DFT results

ZnMgSe₂ (#115), Sr-for-Zn substitution, atomically ordered alloy, growth limit most favourable to defect formation, strontium and zinc chemical potentials of -4.67 and -1.59 eV, respectively, measured from the elements by r2SCAN+rVV10 with HSE06 band edges (remark: not converged with the cell's size; not checked against measurements) -> E_form at the VBM (q = +2) 1.62 eV, E_form at the VBM (q = 0) 1.36 eV, defect formation energy with E_F halfway between the VBM and CBM 1.36 eV
cadmoselite (cadmium selenide), Pd in an interstitial position, optimal growth conditions for doping, Pd at -0.16 eV on a chemical-potential scale where the pure element is 0 by r2SCAN+rVV10 with HSE06 band edges (remark: a lower state may be missing; not checked against measurements) -> E_form at the VBM (q = +2) 0.68 eV, E_form at the VBM (q = +1) 0.72 eV, E_form at the VBM (q = 0) 1.28 eV, defect formation energy with E_F halfway between the VBM and CBM 1.28 eV
quartz-type germanium dioxide, Nb-for-Ge substitution, under the most favourable growth conditions for the dopant, Δμ_Nb = -3.51 eV and Δμ_Ge = 0 eV relative to the elemental phases by r2SCAN with HSE06 band edges + a polaron self-interaction correction (remark: not checked against measurements) -> E_form at the VBM (q = 0) 1.51 eV
HZO (HfZrO₄) (#4), Ca-for-Hf substitution, atomically ordered alloy, growth limit most favourable to defect formation, calcium and hafnium chemical potentials of -5.74 and -9.21 eV, respectively, measured from the elements by r2SCAN with HSE06 band edges + a polaron self-interaction correction (remark: not checked against measurements) -> E_form at the VBM (q = -1) 4.36 eV
Zn₄SeS₃ (#215), Bi-for-S substitution, atomically ordered alloy, growth limit most favourable to defect formation, bismuth and sulfur chemical potentials of 0 and -1.97 eV, respectively, measured from the elements by r2SCAN with HSE06 band edges (remark: not checked against measurements) -> E_form at the VBM (q = +2) 0.45 eV, E_form at the VBM (q = +1) 0.77 eV, E_form at the VBM (q = 0) 1.93 eV, E_form at the VBM (q = -1) 3.62 eV, defect formation energy with E_F halfway between the VBM and CBM 1.93 eV
C (Fd-3m), I on C's site, in the growth that favours it most, with chemical potentials relative to the elements of -1.06 eV for I and 0.12 eV for C by r2SCAN with HSE06 band edges (remark: not checked against measurements) -> E_form at the VBM (q = +1) 21.94 eV, E_form at the VBM (q = 0) 25.28 eV, defect formation energy with E_F halfway between the VBM and CBM 24.59 eV
Mg3CdTe4 (P-43m), C on Cd's site, an ordered alloy, in the growth that favours it most, with chemical potentials relative to the elements of 0 eV for C and -0.94 eV for Cd by r2SCAN+rVV10 with HSE06 band edges (remark: not checked against measurements) -> E_form at the VBM (q = +2) 3.81 eV, E_form at the VBM (q = +1) 4.24 eV, E_form at the VBM (q = 0) 5.17 eV, E_form at the VBM (q = -1) 7.40 eV, E_form at the VBM (q = -2) 9.84 eV, defect formation energy with E_F halfway between the VBM and CBM 5.17 eV
orthorhombic perovskite lead zirconate (#55), Cr-for-Pb substitution, at Wyckoff position 4g with 4 O neighbours, mean distance 2.50 Å, under its most favourable growth conditions, chemical potentials of -2.4 eV (Cr) and 0 eV (Pb) relative to their elemental phases by r2SCAN with HSE06 band edges (remark: not checked against measurements) -> E_form at the VBM (q = +4) -2.77 eV, E_form at the VBM (q = +3) -2.58 eV, E_form at the VBM (q = +2) -1.29 eV, E_form at the VBM (q = +1) -0.30 eV, E_form at the VBM (q = 0) 2.14 eV, E_form at the VBM (q = -1) 5.99 eV